Calculations on the Shockley partial of 90° character in ZnSe in F-43m, no. 216 (dislocation with b = 1/6⟨112⟩ lying along ⟨110⟩ in the (111) slip plane, lowest-lying core structure located, periodic dipole model, 19 Å between cores) with dielectric-dependent r2SCAN hybrid on r2SCAN geometries (remark: the same calculation in HSE06 missed its lab check) yield a HOMO position above bulk E_v, both cores considered, bulk bandgap 2.83 eV of 1.49 eV and a LUMO energy above the bulk valence-band edge, both cores considered, with a bulk bandgap of 2.83 eV of 2.46 eV.
Calculations on the perfect dislocation with an angle of 60° between Burgers vector and line direction in GaP in F-43m, no. 216 (Burgers vector 1/2⟨110⟩, line along ⟨110⟩, glide plane (111), core structure: glide set, with a 5/7 ring and a single period, dipole array with cores 19 Å apart) with HSE06 on r2SCAN geometries (remark: this method missed its lab check) yield a HOMO position above bulk E_v, both cores considered, bulk bandgap 2.23 eV of 0.28 eV and a LUMO energy above the bulk valence-band edge, both cores considered, with a bulk bandgap of 2.23 eV of 1.51 eV.
Calculations on the perfect screw dislocation in AlP in F-43m (Burgers vector 1/2⟨110⟩, line along ⟨110⟩, core structure: shuffle set, in the middle of a six-membered ring, dipole array with cores 19 Å apart) with HSE06 on r2SCAN geometries (remark: this method missed its lab check) yield a highest occupied level relative to the bulk VBM (bulk band gap 2.28 eV) of 0.26 eV and an energy of the lowest empty state with respect to the top of the bulk valence band, at a bulk energy gap of 2.28 eV of 2.18 eV.
With r2SCAN, we obtain for the Shockley partial of 90° character in Si in Fd-3m, no. 227 (Burgers vector 1/6⟨112⟩, line along ⟨110⟩, glide plane (111), core structure: glide set, with the double-period reconstruction, dipole array with cores 19 Å apart) (remark: the same calculation in HSE06 missed its lab check) a highest occupied level relative to the bulk VBM (bulk band gap 0.77 eV) of 0.07 eV and an energy of the lowest empty state with respect to the top of the bulk valence band, at a bulk energy gap of 0.77 eV of 0.59 eV.
With HSE06 on r2SCAN geometries, we obtain for the sessile Lomer edge dislocation in InP in F-43m, no. 216 (Burgers vector 1/2⟨110⟩, line along ⟨110⟩, glide plane (001), core structure: 5/7 ring, dipole array with cores 21 Å apart) (remark: this method missed its lab check; the crystal between the cell's cores is strongly sheared) a HOMO position above bulk E_v, both cores considered, bulk bandgap 1.36 eV of 0.44 eV and a LUMO energy above the bulk valence-band edge, both cores considered, with a bulk bandgap of 1.36 eV of 0.91 eV.
With r2SCAN, we obtain for the screw-oriented perfect dislocation in C in Fd-3m, no. 227 (Burgers vector 1/2⟨110⟩, line along ⟨110⟩, core structure: glide set, reconstructed with a double period, dipole array with cores 12 Å apart) (remark: the same calculation in HSE06 missed its lab check) a highest occupied level relative to the bulk VBM (bulk band gap 4.38 eV) of 0.08 eV and an energy of the lowest empty state with respect to the top of the bulk valence band, at a bulk energy gap of 4.38 eV of 3.56 eV.
With HSE06 on r2SCAN geometries, we obtain for the screw-oriented perfect dislocation in Ge in Fd-3m, no. 227 (slip vector 1/2⟨110⟩, dislocation line ∥ ⟨110⟩, minimum-energy core of those found, 20 Å between the two cores of the dipole) (remark: this method missed its lab check; the cell has little or no gap, so it may not be converged) a highest occupied level relative to the bulk VBM (bulk band gap 0.77 eV) of 0.13 eV and an energy of the lowest empty state with respect to the top of the bulk valence band, at a bulk energy gap of 0.77 eV of 0.48 eV.
With r2SCAN, we obtain for the a-type threading dislocation in SiC in P63mc, no. 186 (4H polytype, b = 1/3⟨11-20⟩, line direction [0001], slip plane (1-100), lowest-energy core found, dislocation dipole with core separation 11 Å) (remark: the same calculation in HSE06 missed its lab check) a HOMO position above bulk E_v, both cores considered, bulk bandgap 2.61 eV of 0.38 eV and a LUMO energy above the bulk valence-band edge, both cores considered, with a bulk bandgap of 2.61 eV of 1.74 eV.